crystal & symmetry & case & method & remark & formation energy E$_{f}$ [eV] \\
\hline
Pd$_{3}$S$_{4}$ & Fd$\bar{3}$m & neutral point defect Pd$_\text{i}$, supercell size: 56 atoms, chemical potential limit: S-rich & HSE06 & doubtful: it includes the strain energy of another functional's geometry & 1.19 \\
GaInNi$_{6}$ & P4/mmm & neutral point defect Ga$_\text{In}$, 32-atom simulation cell, with respect to the elemental phases & r2SCAN & - & -0.80 \\
P$_{3}$Pd$_{6}$Y$_{2}$ & P31m & neutral point defect P$_\text{i}$, 33-atom simulation cell, with respect to the elemental phases & r²SCAN-L & doubtful: it includes the strain energy of another functional's geometry & 0.32 \\
Cr$_{5}$NaSe$_{8}$ & C2/m & neutral point defect Se$_\text{i}$, 28-atom simulation cell, with respect to the elemental phases & SCAN+rVV10 & doubtful: it includes the strain energy of another functional's geometry & 1.15 \\